First-principles data

Compound & Symmetry & Theory & avg. Bader vol. (Cu) [Å^3] & avg. Bader vol. (C) [Å^3] & avg. Bader vol. (N) [Å^3] & avg. Bader vol. (H) [Å^3] & avg. Bader vol. (Br) [Å^3] \\
\hline
CuC4N10H10Br2 & P-1 & r2SCAN+rVV10 & 11.3 & 7.4 & 12.3 & 4.9 & 35.5 \\